Relaxed structures from a DFT study of Na on Ca's site next to interstitial H in CaF2 (Fm-3m)

They can include metastable forms and reference structures, such as a clean host or a free molecule. Learned potentials proposed many of the starting structures, and made any amorphous part.

A periodic cell (Ca39F80HNa, charge +1, net moment 1 μB), relaxed in HSE06:
121
Lattice="-5.4676 8.2014 8.2014 -8.2014 8.2014 -5.4676 -8.2014 -5.4676 8.2014" pbc="T T T"
Ca -8.248 5.467 -2.713
F -6.842 4.102 -1.368
F -4.096 4.107 -1.373
F -6.783 6.83 -1.429
F -9.549 6.843 -1.347
F -9.557 9.572 -1.347
Ca -2.739 2.72 -0.007
Ca -5.465 5.441 0.015
Ca -10.923 5.49 -0.005
Ca -8.191 8.207 -0.01
Ca -10.944 10.952 -0.013
F -6.828 6.833 1.319
F -6.862 1.367 1.365
F -4.126 1.359 1.362
F -1.416 1.406 1.405
F -12.365 4.127 1.363
F -9.608 4.104 1.364
F -6.849 4.098 1.362
F -4.104 4.09 1.364
F -9.567 6.85 1.365
F -12.295 6.878 1.386
F -12.296 9.648 1.362
F -9.562 9.581 1.357
F -12.291 12.51 1.36
Ca -8.206 0.009 2.727
Ca -2.733 -0.002 2.72
Ca -10.934 2.74 2.74
Ca -5.477 2.714 2.723
Ca -8.217 5.47 2.711
Ca -10.915 8.244 2.731
Ca -13.661 10.943 2.729
Ca -13.559 5.508 2.779
F -15.044 1.658 4.038
H -15.083 2.784 3.955
F -15.028 3.907 4.041
F -6.834 6.834 4.031
F -6.851 -1.357 4.103
F -4.097 -1.377 4.11
F -9.59 1.363 4.1
F -6.838 1.361 4.103
F -4.1 1.353 4.103
F -9.588 4.097 4.098
F -6.868 4.09 4.08
F -4.129 4.083 4.094
F -15.012 6.717 4.107
F -9.568 6.841 4.091
F -12.276 6.865 4.106
F -15.013 9.51 4.088
F -12.295 9.625 4.097
F -9.566 9.589 4.092
F -15.008 12.252 4.094
F -12.283 12.446 4.098
F -15.091 14.958 4.144
F -12.325 1.378 4.151
F -12.314 4.112 4.158
Ca -5.46 -0.016 5.448
Ca -5.555 5.443 5.396
Ca -8.22 8.202 5.444
Ca -16.36 10.915 5.443
Ca -10.906 -0.014 5.489
Ca -8.204 2.706 5.467
Ca -16.456 5.462 5.485
Ca -10.89 5.492 5.493
Ca -13.659 8.201 5.481
Ca -10.934 10.948 5.481
Ca -13.479 2.738 5.669
F -6.931 6.725 6.725
F -6.818 -1.646 6.833
F -9.547 -1.348 6.825
F -6.814 1.244 6.839
F -9.534 1.36 6.846
F -6.812 4.013 6.816
F -14.987 4.103 6.777
F -9.54 4.092 6.835
F -17.785 6.831 6.836
F -15.053 6.831 6.831
F -12.318 6.83 6.831
F -9.594 6.845 6.843
F -17.731 9.545 6.804
F -15.026 9.566 6.834
F -12.315 9.571 6.83
F -9.602 9.57 6.829
F -17.725 12.302 6.809
F -15.031 12.309 6.833
F -12.23 1.352 6.905
F -12.228 4.116 6.913
Na -5.978 8.169 8.106
Ca -19.018 10.924 8.066
Ca -8.188 -0.051 8.206
Ca -13.659 5.488 8.218
Ca -8.2 5.454 8.198
Ca -16.385 8.19 8.192
Ca -10.944 8.206 8.201
Ca -13.673 10.934 8.201
Ca -10.869 2.726 8.259
F -15.024 4.101 9.524
F -9.56 -1.363 9.568
F -9.537 1.345 9.573
F -12.288 1.36 9.597
F -12.285 4.099 9.61
F -9.542 4.093 9.581
F -17.77 6.844 9.571
F -15.038 6.84 9.564
F -12.313 6.838 9.574
F -9.59 6.831 9.566
F -17.807 9.575 9.563
F -15.069 9.576 9.571
F -20.555 9.855 9.578
Ca -10.941 -0.024 10.924
Ca -13.661 2.726 10.919
Ca -16.4 5.459 10.91
Ca -10.929 5.486 10.931
Ca -19.051 8.191 10.957
F -15.032 4.089 12.232
F -12.279 1.347 12.337
F -17.757 6.846 12.297
F -15.049 6.832 12.287
F -12.274 4.112 12.363
Ca -13.75 5.464 13.6
F -15.12 4.169 14.932
F -12.378 3.59 15.075

A periodic cell (Ca39F80HNa), relaxed in HSE06:
121
Lattice="-5.4676 8.2014 8.2014 -8.2014 8.2014 -5.4676 -8.2014 -5.4676 8.2014" pbc="T T T"
F -6.849 4.101 -1.365
F -4.104 4.108 -1.379
F -9.544 6.832 -1.353
F -6.78 6.83 -1.416
F -9.55 9.554 -1.357
Ca -2.727 2.717 -0.01
Ca -5.458 5.443 0.014
Ca -10.934 5.465 0
Ca -8.193 8.198 -0.009
Ca -10.944 10.922 -0.005
F -6.83 6.83 1.322
F -6.846 1.37 1.368
F -4.119 1.364 1.357
F -1.399 1.411 1.38
F -12.281 4.092 1.391
F -9.563 4.099 1.371
F -6.831 4.097 1.367
F -4.099 4.095 1.367
F -12.298 6.822 1.356
F -9.564 6.839 1.364
F -12.298 9.549 1.363
F -9.561 9.568 1.36
F -12.293 12.264 1.372
Ca -8.2 0.001 2.74
Ca -2.711 -0.006 2.689
Ca -10.931 2.735 2.744
Ca -5.464 2.729 2.735
Ca -13.657 5.461 2.676
Ca -8.198 5.469 2.728
Ca -10.935 8.21 2.725
Ca -13.672 10.933 2.73
H -15.118 2.72 4.01
F -6.839 6.839 4.042
F -6.828 -1.365 4.1
F -4.082 -1.37 4.093
F -12.332 1.371 4.149
F -9.579 1.369 4.109
F -6.835 1.367 4.102
F -4.09 1.362 4.089
F -15.053 1.599 4.074
F -15.056 3.842 4.074
F -12.338 4.112 4.149
F -9.587 4.105 4.104
F -6.846 4.098 4.099
F -4.108 4.097 4.103
F -15.035 6.684 4.1
F -9.578 6.836 4.086
F -12.307 6.854 4.083
F -15.034 9.499 4.105
F -12.308 9.615 4.099
F -9.585 9.581 4.086
F -15.027 12.244 4.115
F -12.3 12.435 4.101
F -15.063 14.973 4.121
Ca -8.221 8.21 5.441
Ca -10.91 -0.022 5.472
Ca -5.462 0 5.454
Ca -8.192 2.738 5.476
Ca -16.462 5.458 5.474
Ca -10.918 5.496 5.47
Ca -5.478 5.479 5.472
Ca -13.676 8.184 5.465
Ca -16.406 10.922 5.488
Ca -10.943 10.954 5.464
Ca -13.721 13.665 5.477
Ca -13.475 2.735 5.655
F -6.942 6.77 6.723
F -6.813 -4.053 6.804
F -9.558 -1.346 6.84
F -6.822 -1.344 6.834
F -9.541 1.373 6.846
F -6.821 1.366 6.836
F -14.986 4.103 6.785
F -9.548 4.107 6.838
F -6.819 4.079 6.845
F -17.782 6.82 6.833
F -15.06 6.833 6.832
F -12.329 6.832 6.825
F -9.614 6.85 6.83
F -15.044 9.565 6.839
F -12.33 9.566 6.825
F -9.621 9.578 6.825
F -15.043 12.302 6.841
F -12.227 1.353 6.897
F -12.233 4.12 6.897
F -17.781 9.558 6.855
F -17.775 12.294 6.855
Na -5.739 8.202 7.921
Ca -8.194 -0.017 8.199
Ca -13.668 5.491 8.216
Ca -8.187 5.483 8.194
Ca -16.406 8.205 8.201
Ca -10.946 8.209 8.197
Ca -19.177 10.932 8.227
Ca -13.671 10.929 8.206
Ca -10.873 2.739 8.255
F -15.033 4.103 9.524
F -20.484 9.512 9.537
F -9.566 -1.342 9.574
F -12.293 1.366 9.574
F -9.552 1.369 9.59
F -12.292 4.106 9.574
F -9.547 4.106 9.591
F -17.77 6.838 9.554
F -15.04 6.84 9.569
F -12.313 6.84 9.569
F -9.587 6.837 9.557
F -17.752 9.573 9.593
F -15.038 9.569 9.577
Ca -10.945 0 10.945
Ca -13.666 2.735 10.922
Ca -16.402 5.466 10.927
Ca -10.93 5.471 10.943
Ca -19.126 8.203 10.879
F -15.04 4.1 12.242
F -12.312 1.369 12.289
F -12.307 4.098 12.288
F -17.768 6.843 12.284
F -15.033 6.835 12.3
Ca -13.67 5.45 13.671
F -15.14 4.17 14.923

A periodic cell (Ca39F80HNa, charge +1, net moment 1 μB), relaxed in DD-r2SCAN (45.6% exact exchange):
121
Lattice="-5.4035 8.1053 8.1053 -8.1053 8.1053 -5.4035 -8.1053 -5.4035 8.1053" pbc="T T T"
Ca -8.15 5.406 -2.682
F -6.766 4.059 -1.351
F -4.052 4.058 -1.353
F -6.709 6.754 -1.405
F -9.441 6.764 -1.331
F -9.451 9.46 -1.329
Ca -2.709 2.69 -0.002
Ca -10.797 5.426 -0.004
Ca -5.403 5.379 0.019
Ca -8.099 8.112 -0.006
Ca -10.821 10.824 -0.006
F -6.771 4.05 1.35
F -12.218 4.07 1.346
F -9.458 6.77 1.35
F -6.751 6.754 1.313
F -12.158 9.522 1.35
F -9.456 9.47 1.343
F -12.153 12.357 1.349
F -4.077 1.345 1.35
F -6.782 1.351 1.352
F -1.394 1.387 1.388
F -4.058 4.043 1.354
F -9.496 4.055 1.35
F -12.155 6.783 1.372
Ca -8.114 0.008 2.699
Ca -2.704 0 2.693
Ca -10.811 2.706 2.71
Ca -5.416 2.684 2.696
Ca -13.417 5.428 2.744
Ca -8.124 5.405 2.683
Ca -10.794 8.141 2.702
Ca -13.503 10.818 2.698
H -14.918 2.723 3.914
F -14.873 1.609 3.997
F -14.862 3.833 4
F -6.79 4.042 4.036
F -9.461 6.76 4.044
F -6.759 6.756 3.993
F -14.84 9.403 4.041
F -9.459 9.478 4.047
F -14.835 12.119 4.048
F -4.053 -1.356 4.065
F -6.774 -1.347 4.059
F -9.482 1.348 4.055
F -6.762 1.342 4.059
F -4.056 1.343 4.06
F -12.186 1.364 4.103
F -9.48 4.05 4.053
F -4.083 4.042 4.052
F -12.178 4.058 4.108
F -14.84 6.635 4.061
F -12.139 6.774 4.059
F -12.156 9.502 4.052
F -12.143 12.282 4.051
F -14.906 14.797 4.093
Ca -5.49 5.386 5.341
Ca -10.784 -0.014 5.427
Ca -5.402 -0.015 5.393
Ca -8.111 2.677 5.407
Ca -16.262 5.395 5.423
Ca -10.768 5.426 5.43
Ca -13.502 8.102 5.416
Ca -8.124 8.108 5.385
Ca -16.17 10.79 5.381
Ca -10.81 10.819 5.417
Ca -13.331 2.706 5.598
F -9.439 -1.338 6.749
F -6.739 3.985 6.74
F -14.817 4.055 6.704
F -6.838 6.662 6.658
F -17.524 9.434 6.725
F -17.519 12.164 6.729
F -6.825 -4.507 6.805
F -6.741 -1.588 6.756
F -12.092 1.334 6.828
F -9.428 1.341 6.769
F -6.74 1.256 6.762
F -9.434 4.043 6.758
F -12.089 4.071 6.832
F -14.876 6.748 6.752
F -17.577 6.751 6.761
F -12.172 6.752 6.754
F -9.477 6.764 6.764
F -14.852 9.451 6.756
F -12.171 9.461 6.752
F -9.488 9.458 6.752
F -14.858 12.163 6.756
Na -5.906 8.085 8.019
Ca -18.798 10.801 7.975
Ca -8.092 -0.048 8.111
Ca -13.501 5.424 8.125
Ca -8.103 5.395 8.105
Ca -16.198 8.093 8.099
Ca -10.817 8.111 8.108
Ca -13.516 10.806 8.107
Ca -10.747 2.695 8.163
F -14.851 4.053 9.421
F -9.45 -1.348 9.46
F -12.147 1.346 9.49
F -9.428 1.329 9.464
F -9.433 4.048 9.472
F -12.145 4.051 9.496
F -17.568 6.766 9.463
F -14.865 6.759 9.455
F -12.169 6.759 9.465
F -9.475 6.753 9.456
F -17.609 9.461 9.451
F -14.897 9.463 9.461
F -20.326 9.817 9.489
Ca -10.813 -0.023 10.801
Ca -13.504 2.696 10.797
Ca -16.213 5.397 10.788
Ca -10.802 5.423 10.804
Ca -18.841 8.101 10.834
F -14.86 4.043 12.099
F -14.877 6.753 12.146
F -12.138 1.333 12.207
F -12.134 4.061 12.217
F -17.554 6.769 12.158
Ca -13.586 5.399 13.45
F -14.937 4.116 14.768

A periodic cell (Ca39F80HNa), relaxed in DD-r2SCAN (45.6% exact exchange):
121
Lattice="-5.4035 8.1053 8.1053 -8.1053 8.1053 -5.4035 -8.1053 -5.4035 8.1053" pbc="T T T"
F -6.769 4.059 -1.352
F -4.056 4.058 -1.362
F -6.705 6.752 -1.398
F -9.437 6.755 -1.34
F -9.441 9.444 -1.343
Ca -2.694 2.685 -0.01
Ca -10.807 5.402 -0.001
Ca -5.394 5.38 0.013
Ca -8.098 8.103 -0.009
Ca -10.816 10.797 -0.005
F -4.068 1.349 1.342
F -12.155 6.745 1.342
F -9.453 6.759 1.346
F -6.751 6.751 1.31
F -12.156 9.443 1.348
F -9.451 9.456 1.343
F -6.765 1.354 1.352
F -1.371 1.386 1.357
F -12.141 4.045 1.371
F -6.752 4.049 1.35
F -4.05 4.048 1.351
F -9.454 4.051 1.354
F -12.151 12.129 1.355
Ca -8.105 0.002 2.708
Ca -2.678 -0.004 2.658
Ca -10.804 2.703 2.71
Ca -5.401 2.698 2.703
Ca -13.501 5.394 2.651
Ca -8.103 5.405 2.696
Ca -10.809 8.112 2.693
Ca -13.512 10.808 2.699
F -4.036 -1.352 4.045
F -4.043 1.346 4.041
F -14.876 1.586 4.029
H -14.945 2.694 3.96
F -14.878 3.804 4.028
F -12.164 6.765 4.036
F -9.467 6.757 4.037
F -6.76 6.76 3.999
F -9.474 9.471 4.037
F -6.75 -1.349 4.052
F -12.19 1.355 4.097
F -9.469 1.353 4.061
F -6.756 1.352 4.054
F -4.059 4.05 4.055
F -12.194 4.06 4.097
F -9.474 4.057 4.056
F -6.765 4.052 4.05
F -14.859 6.623 4.052
F -14.858 9.403 4.056
F -12.165 9.492 4.051
F -14.854 12.114 4.066
F -12.158 12.278 4.052
F -14.875 14.811 4.064
Ca -10.784 -0.021 5.409
Ca -5.398 0 5.391
Ca -8.097 2.706 5.411
Ca -16.263 5.391 5.407
Ca -10.791 5.43 5.406
Ca -5.415 5.417 5.409
Ca -13.516 8.09 5.4
Ca -8.124 8.114 5.378
Ca -16.214 10.797 5.423
Ca -10.816 10.825 5.399
Ca -13.556 13.512 5.409
Ca -13.326 2.703 5.581
F -6.856 6.695 6.649
F -6.742 -4.014 6.736
F -14.814 4.053 6.708
F -12.182 6.755 6.746
F -12.183 9.458 6.745
F -9.505 9.466 6.744
F -9.446 -1.332 6.76
F -6.743 -1.333 6.754
F -12.087 1.335 6.816
F -6.744 1.349 6.757
F -9.433 1.357 6.765
F -6.742 4.032 6.764
F -12.092 4.075 6.816
F -9.44 4.058 6.757
F -17.571 6.743 6.754
F -14.881 6.749 6.75
F -9.497 6.769 6.751
F -17.573 9.45 6.773
F -14.866 9.451 6.758
F -17.567 12.152 6.774
F -14.865 12.159 6.76
Na -5.671 8.106 7.832
Ca -8.098 -0.016 8.104
Ca -13.507 5.426 8.119
Ca -8.091 5.421 8.098
Ca -16.215 8.109 8.104
Ca -10.817 8.114 8.102
Ca -18.953 10.805 8.132
Ca -13.512 10.803 8.108
Ca -10.749 2.707 8.156
F -14.858 4.056 9.416
F -17.564 6.758 9.444
F -9.472 6.757 9.447
F -20.253 9.411 9.437
F -9.455 -1.331 9.462
F -9.44 1.349 9.476
F -12.15 1.351 9.461
F -12.149 4.058 9.462
F -9.436 4.059 9.478
F -14.864 6.762 9.456
F -12.167 6.761 9.458
F -17.547 9.462 9.477
F -14.863 9.458 9.464
Ca -10.816 0 10.817
Ca -13.507 2.703 10.796
Ca -16.212 5.404 10.799
Ca -10.802 5.408 10.815
Ca -18.906 8.112 10.757
F -12.168 1.353 12.148
F -14.864 4.053 12.103
F -12.163 4.051 12.147
F -17.563 6.767 12.141
F -14.859 6.754 12.156
Ca -13.512 5.386 13.512
F -14.959 4.117 14.754

A periodic cell (Ca39F80HNa, charge +1, net moment 1 μB), relaxed in r2SCAN:
121
Lattice="-5.4383 8.1575 8.1575 -8.1575 8.1575 -5.4383 -8.1575 -5.4383 8.1575" pbc="T T T"
Ca -8.203 5.44 -2.699
F -6.809 4.083 -1.359
F -4.078 4.084 -1.362
F -6.752 6.796 -1.412
F -9.501 6.808 -1.341
F -9.512 9.521 -1.337
Ca -2.727 2.706 -0.003
Ca -5.438 5.412 0.019
Ca -10.866 5.461 -0.003
Ca -8.151 8.163 -0.007
Ca -10.888 10.895 -0.01
F -6.795 6.797 1.32
F -6.826 1.359 1.361
F -4.104 1.353 1.358
F -1.403 1.397 1.395
F -12.283 4.097 1.357
F -9.553 4.082 1.359
F -6.813 4.075 1.358
F -4.084 4.069 1.363
F -12.236 6.833 1.379
F -9.521 6.814 1.358
F -9.517 9.53 1.351
F -12.235 9.599 1.357
F -12.231 12.465 1.356
Ca -8.165 0.007 2.717
Ca -2.719 -0.001 2.705
Ca -10.877 2.724 2.729
Ca -5.45 2.701 2.713
Ca -8.177 5.44 2.699
Ca -10.865 8.195 2.718
Ca -13.594 10.886 2.721
Ca -13.503 5.457 2.758
H -15.014 2.733 3.946
F -14.967 1.601 4.029
F -14.96 3.861 4.033
F -6.806 6.801 4.015
F -6.816 -1.354 4.086
F -4.077 -1.366 4.088
F -4.08 1.349 4.085
F -12.258 1.373 4.133
F -9.54 1.354 4.082
F -6.803 1.353 4.085
F -12.255 4.083 4.136
F -9.539 4.075 4.08
F -6.835 4.069 4.061
F -4.11 4.065 4.078
F -14.937 6.674 4.085
F -12.219 6.816 4.083
F -9.525 6.803 4.069
F -14.938 9.463 4.069
F -9.523 9.539 4.072
F -12.237 9.561 4.079
F -14.933 12.195 4.076
F -12.222 12.358 4.076
F -15.001 14.891 4.117
Ca -5.434 -0.014 5.423
Ca -8.162 2.693 5.443
Ca -5.53 5.424 5.371
Ca -8.181 8.16 5.419
Ca -16.278 10.859 5.42
Ca -10.85 -0.015 5.464
Ca -16.369 5.43 5.458
Ca -10.838 5.46 5.464
Ca -13.591 8.152 5.451
Ca -10.881 10.888 5.453
Ca -13.413 2.723 5.64
F -14.912 4.082 6.749
F -6.887 6.702 6.698
F -6.857 -4.456 6.839
F -6.786 -1.612 6.798
F -9.498 -1.347 6.794
F -6.781 1.251 6.807
F -9.487 1.35 6.815
F -6.779 4.003 6.784
F -9.493 4.069 6.801
F -17.69 6.796 6.804
F -14.974 6.793 6.797
F -12.253 6.794 6.796
F -9.542 6.807 6.807
F -17.643 9.498 6.773
F -14.95 9.513 6.8
F -12.253 9.52 6.795
F -9.554 9.518 6.795
F -17.635 12.242 6.776
F -14.954 12.243 6.799
F -12.167 1.342 6.874
F -12.165 4.097 6.877
Ca -18.927 10.874 8.035
Na -5.919 8.14 8.06
Ca -8.147 -0.05 8.166
Ca -10.814 2.713 8.218
Ca -8.155 5.431 8.157
Ca -13.59 5.459 8.177
Ca -16.303 8.148 8.153
Ca -10.889 8.162 8.159
Ca -13.603 10.875 8.16
F -9.514 -1.356 9.522
F -9.489 1.337 9.527
F -14.948 4.08 9.48
F -9.494 4.074 9.534
F -17.683 6.808 9.525
F -14.962 6.803 9.517
F -12.248 6.802 9.526
F -9.537 6.796 9.515
F -17.718 9.524 9.516
F -14.991 9.524 9.524
F -20.453 9.846 9.547
F -12.225 1.354 9.551
F -12.223 4.078 9.553
Ca -10.885 -0.022 10.872
Ca -13.592 2.714 10.863
Ca -16.318 5.43 10.857
Ca -10.873 5.457 10.874
Ca -18.956 8.156 10.908
F -14.959 4.066 12.174
F -17.665 6.812 12.236
F -14.971 6.793 12.226
F -12.22 1.343 12.283
F -12.215 4.086 12.285
Ca -13.674 5.426 13.536
F -15.042 4.142 14.859

A periodic cell (Ca39F80HNa), relaxed in r2SCAN:
121
Lattice="-5.4383 8.1575 8.1575 -8.1575 8.1575 -5.4383 -8.1575 -5.4383 8.1575" pbc="T T T"
F -6.812 4.083 -1.359
F -4.082 4.085 -1.371
F -6.748 6.795 -1.407
F -9.502 9.504 -1.352
F -9.497 6.798 -1.349
Ca -2.712 2.702 -0.01
Ca -10.877 5.437 -0.001
Ca -5.43 5.414 0.013
Ca -8.15 8.155 -0.009
Ca -10.886 10.866 -0.005
F -12.233 6.788 1.35
F -6.794 6.794 1.318
F -6.809 1.363 1.361
F -4.095 1.358 1.35
F -1.381 1.395 1.365
F -12.219 4.071 1.38
F -9.515 4.077 1.363
F -6.796 4.075 1.359
F -4.077 4.074 1.36
F -9.514 6.803 1.355
F -12.234 9.503 1.356
F -9.511 9.517 1.351
F -12.229 12.206 1.363
Ca -8.157 0.002 2.725
Ca -2.696 -0.005 2.674
Ca -10.874 2.721 2.729
Ca -5.436 2.715 2.721
Ca -13.587 5.43 2.666
Ca -8.155 5.44 2.713
Ca -10.878 8.166 2.71
Ca -13.599 10.877 2.717
H -15.041 2.712 3.986
F -6.803 6.804 4.024
F -6.793 -1.357 4.078
F -4.061 -1.361 4.071
F -12.267 1.363 4.123
F -9.529 1.362 4.087
F -6.8 1.361 4.08
F -4.069 1.355 4.066
F -14.972 1.585 4.055
F -14.974 3.84 4.054
F -12.272 4.088 4.123
F -9.534 4.083 4.082
F -6.809 4.078 4.077
F -4.086 4.076 4.081
F -14.955 6.663 4.078
F -12.242 6.812 4.062
F -9.528 6.8 4.063
F -14.954 9.46 4.083
F -9.535 9.532 4.063
F -12.243 9.556 4.077
F -14.95 12.189 4.092
F -12.236 12.36 4.078
F -14.972 14.906 4.089
Ca -10.853 -0.021 5.443
Ca -5.433 0.001 5.425
Ca -8.149 2.724 5.446
Ca -16.371 5.428 5.443
Ca -10.86 5.466 5.44
Ca -5.45 5.452 5.444
Ca -13.603 8.142 5.435
Ca -8.177 8.167 5.413
Ca -10.885 10.896 5.434
Ca -13.646 13.597 5.445
Ca -16.319 10.866 5.458
Ca -13.409 2.72 5.619
F -6.902 6.736 6.69
F -6.786 -4.04 6.779
F -9.507 -1.34 6.804
F -6.787 -1.341 6.797
F -9.493 1.366 6.809
F -6.787 1.358 6.8
F -14.909 4.08 6.751
F -9.5 4.085 6.801
F -6.785 4.058 6.808
F -17.685 6.786 6.797
F -14.978 6.795 6.794
F -12.262 6.797 6.789
F -9.56 6.813 6.795
F -17.687 9.509 6.817
F -14.962 9.513 6.802
F -12.263 9.517 6.788
F -9.568 9.527 6.788
F -17.68 12.23 6.818
F -14.962 12.238 6.803
F -12.164 1.344 6.861
F -12.169 4.101 6.86
Na -5.702 8.157 7.888
Ca -8.15 -0.016 8.156
Ca -10.817 2.725 8.21
Ca -13.596 5.462 8.172
Ca -8.143 5.456 8.15
Ca -16.319 8.162 8.156
Ca -10.888 8.166 8.153
Ca -19.076 10.875 8.185
Ca -13.599 10.872 8.161
F -9.517 -1.338 9.523
F -12.228 1.36 9.522
F -9.501 1.359 9.538
F -14.953 4.083 9.476
F -12.227 4.084 9.523
F -9.496 4.085 9.539
F -17.677 6.802 9.504
F -14.96 6.805 9.518
F -12.246 6.804 9.519
F -9.533 6.8 9.507
F -20.384 9.471 9.497
F -17.66 9.524 9.538
F -14.959 9.519 9.525
Ca -19.026 8.163 10.824
Ca -10.886 0 10.886
Ca -13.594 2.721 10.865
Ca -16.316 5.438 10.868
Ca -10.872 5.443 10.885
F -12.246 1.362 12.226
F -14.96 4.079 12.18
F -12.241 4.077 12.225
F -17.675 6.809 12.219
F -14.954 6.798 12.234
Ca -13.598 5.421 13.599
F -15.056 4.145 14.848
